Calculated properties

Task: estimate the GGA-PBEsol result for tetragonal VPd6In in P4/mmm.
Answer: net moment 0.0 μB per atom

Q: What does HSEsol give for CsCl-type CoSi?
A: The net moment is 0.5 μB per atom.

Task: estimate the PBEsol+SOC result for tetragonal Sr3TiFe2O9 in P4/mmm.
Answer: net moment 0.5 μB per atom

Task: estimate the r²SCAN result for tetragonal Ru2CoPtNi2 in P4mm.
Answer: net moment 0.5 μB per atom

Task: estimate the GGA-PBEsol result for trigonal V3FeAl2C2 in P3m1.
Answer: net moment 0.2 μB per atom

Task: estimate the HSE result for cubic Mn2CoZn in F-43m (remark: not the ground state).
Answer: net moment 2.5 μB per atom

Q: What does r2SCAN+rVV10 give for trigonal VMo2TaSe8 in P3m1 (uniaxial strain ε = -1.5% along [11-20])?
A: The net moment is 0.1 μB per atom.

Task: estimate the r²SCAN result for triclinic Cr3NiP4 in P-1 (remark: not the ground state).
Answer: net moment 0.5 μB per atom

Task: estimate the WC result for monoclinic LiFeBr2I2 in C2.
Answer: net moment 0.0 μB per atom

Q: What does r²SCAN give for trigonal RuRh4Ni5 in P3m1 (+0.75% isotropic strain within the (0001) plane)?
A: The net moment is 0.6 μB per atom.

Task: estimate the r²SCAN result for tetragonal SrCuMnGe2 in I-4m2 (under uniaxial strain of +3% in the [001] direction, other dimensions fixed).
Answer: net moment 0.8 μB per atom

Task: estimate the GGA-PBEsol result for orthorhombic LuVPO in Pmma (at the lattice parameters of LuVAsO).
Answer: net moment 0.0 μB per atom